First-principles data

1. NaErS2 [R-3m], Fe on Er's site: r2SCAN with HSE06 band edges unpaired electron count excluding 4f shells at charge +2 3, unpaired electron count excluding 4f shells at charge +1 4, unpaired electron count excluding 4f shells at charge 0 5, unpaired electron count excluding 4f shells at charge -1 4